Computed values

Fm-3m YB12(110) on P3121 Te(10-10); r²SCAN+rVV10 with HSE06 band edges (remark: this method failed a lab check: a barrier's change between two metals on one substrate); n-SBH 0.46 eV; p-SBH -0.05 eV
ScPd2Ga deposited on β-Ga2O3(001); r²SCAN with HSE06 band edges (remark: this method failed its lab check); n-SBH -0.03 eV; p-SBH 4.22 eV